Calculated properties

SnGe3Se4 (C2/m) | PET-OMAD-S (machine-learned potential) | energy of formation -0.28 eV per atom
ordered W₀.₇₅Mo₀.₂₅S₂ (Pmm2) | MACE-MPA-0+D3(BJ) (machine-learned potential) | energy of formation -0.97 eV per atom
Ge₃S₂Te (P3̄m1) | PET-MAD-S 1.6 (machine-learned potential) | energy of formation -0.08 eV per atom
CdMnTe2 (I-42d) | DFT-PBE (remark: not the ground state) | energy of formation -0.28 eV per atom
Ta₂O₅ (Pbam) | SevenNet-0+D3(BJ) (machine-learned potential) (remark: doubtful: it relaxed to a cell whose proportions differ from the given one's by over 8%) | energy of formation -2.77 eV per atom [expt.: Ta2O5 (β): formation enthalpy = -489 kcal/mol (powder, 298.15 K, combustion bomb calorimetry)]
BePb₄SSe₄ (I4mm) | rev-vdW-DF2 | energy of formation -0.45 eV per atom
HgGa₅ (P6̄m2) | PET-MAD-S 1.6 (machine-learned potential) | energy of formation 0.17 eV per atom
Pt₂AuAg (P2/m) | MACE-MPA-0 (machine-learned potential) | energy of formation -0.02 eV per atom
ordered Sc₀.₅Al₀.₅N (P3m1) | PET-MAD-S 1.6 (machine-learned potential) | energy of formation -1.79 eV per atom
MoWSSe₃ (P3m1) | DFT (LDA) (remark: doubtful: it includes the strain energy of another functional's geometry) | energy of formation -0.74 eV per atom
W2TaSi6 (C2/m) | DFT (LDA) (remark: doubtful: it includes the strain energy of another functional's geometry) | energy of formation -0.44 eV per atom
PbCP₂H₅I₃ (Amm2) | LAK (remark: doubtful: it includes the strain energy of another functional's geometry) | energy of formation -0.13 eV per atom